| formula | case | functional | Ge-O distance at the transition state (a bond that the reaction forms) [Å] | Ge-H distance at the transition state (a bond that the reaction forms) [Å] | scissile O–H bond length in the transition structure [angstrom] | scissile Ge–Ge bond length in the transition-state geometry [angstrom] |
|---|---|---|---|---|---|---|
| H-terminated Ge(111) (one H per surface Ge atom) | etch step (*Ge)GeH2(OH) + H2O(g) → *GeH + GeH2(OH)2(g) (H2O breaking the last Ge-Ge back bond), 1.25 nm² surface cell | r2SCAN+rVV10 | 2.04 | 2.34 | 1.00 | 3.11 |